[r²SCAN+U] MoO8W2Y (space group P2/c): electron effective mass = 4.80 m₀
[r²SCAN+rVV10] I6LiNp (space group P-31m): magnetic moment = 0.00 Bohr magnetons per atom
[r2SCAN meta-GGA] F6MgSr2 (space group P21/c): calculated lowest direct bandgap = 7.95 eV
[r²SCAN+U] Li2MnV(PO4)2(OH)2 (space group P-1): H–O nearest-neighbor distance = 0.98 Å, P–O nearest-neighbor distance = 1.53 Å, Mn–O nearest-neighbor distance = 1.93 Å, Li–O nearest-neighbor distance = 1.97 Å, V–O nearest-neighbor distance = 2.00 Å